Computed values

Cu3SbTe4 [Pmn2_1, no. 31] by DFT-r2SCAN → a 8.566 Å, lattice parameter b 7.359 Å, unit-cell parameter c 7.068 Å, mass per unit volume 6.133 g/cc, ⟨dNN⟩ 2.588 Å, separation of the closest pair of atoms 2.548 Å
MgGeO3 [C2, no. 5] by DFT-HSE06 → a 15.42 Å, lattice parameter b 8.955 Å, unit-cell parameter c 10.01 Å
Pb3Sn3SSe5 [P3m1, no. 156], In_Sn defect (site 2 of 3), 1 in 12 by DFT-r2SCAN → a 4.285 Å, unit-cell parameter c 21.07 Å, average bond length at the dopant site (6 nearest neighbors) 3.065 Å, ΔV_atom/V_atom -0.866 %
La3B2N4 [Immm], O substituting for N, 1 in 16 by DFT-r2SCAN → a 3.638 Å, lattice parameter b 6.411 Å, unit-cell parameter c 10.98 Å, mean dopant–nearest-neighbour distance 1.474 Å, ΔV_atom/V_atom -0.201 %